Calculated properties

r²SCAN gives aluminum impurity atoms dissolved in Hf (space group No. 194) (remark: this method missed its lab check on differences between solutes) an equilibrium Ea for diffusion via vacancies, from the ground-state site of 3.61 eV.
PBEsol on r2SCAN geometries gives copper impurity atoms dissolved in Ti (space group No. 194) (remark: the same calculation in r2SCAN missed its lab check on differences between solutes) an equilibrium Ea for diffusion via vacancies, from the ground-state site of 3.01 eV.
PBEsol on r2SCAN geometries predicts that molybdenum impurity atoms dissolved in Ru (space group No. 194) (remark: the same calculation in r2SCAN missed its lab check on differences between solutes) has an equilibrium Ea for diffusion via vacancies, from the ground-state site of 5.43 eV.
optB86b-vdW on r2SCAN geometries predicts that hafnium impurity atoms dissolved in Mo (space group No. 229) (remark: the same calculation in r2SCAN missed its lab check on differences between solutes) has an equilibrium Ea for diffusion via vacancies, from the ground-state site of 4.08 eV.
optB86b-vdW on r2SCAN geometries gives silicon impurity atoms dissolved in Zr (space group No. 194) (remark: the same calculation in r2SCAN missed its lab check on differences between solutes) an equilibrium Ea for diffusion via vacancies, from the ground-state site of 3.25 eV.
optB86b-vdW on r2SCAN geometries predicts that copper impurity atoms dissolved in W (space group No. 223) (remark: the same calculation in r2SCAN missed its lab check on differences between solutes) has an equilibrium Ea for diffusion via vacancies, from the ground-state site of 6.32 eV.
optB86b-vdW on r2SCAN geometries predicts that dissolved Li in Ir (space group Fm-3m) (remark: the same calculation in r2SCAN missed its lab check on differences between solutes) has an equilibrium Ea for diffusion via vacancies, from the ground-state site of 4.13 eV.
RPBE on r2SCAN geometries gives lithium impurity atoms dissolved in Cu (space group No. 225) (remark: the same calculation in r2SCAN missed its lab check on differences between solutes) an equilibrium Ea for diffusion via vacancies, from the ground-state site of 1.57 eV.
r²SCAN gives nickel impurity atoms dissolved in Re (space group No. 194) (remark: this method missed its lab check on differences between solutes) an equilibrium Ea for diffusion via vacancies, from the ground-state site of 5.09 eV.
optB86b-vdW on r2SCAN geometries gives tungsten impurity atoms dissolved in Nb (space group No. 229) (remark: the same calculation in r2SCAN missed its lab check on differences between solutes) an equilibrium Ea for diffusion via vacancies, from the ground-state site of 4.10 eV.
RPBE on r2SCAN geometries predicts that dissolved W in Rh (space group Fm-3m) (remark: the same calculation in r2SCAN missed its lab check on differences between solutes) has an equilibrium Ea for diffusion via vacancies, from the ground-state site of 3.89 eV.
r²SCAN gives aluminum impurity atoms dissolved in Os (space group No. 194) (remark: this method missed its lab check on differences between solutes) an equilibrium Ea for diffusion via vacancies, from the ground-state site of 5.94 eV.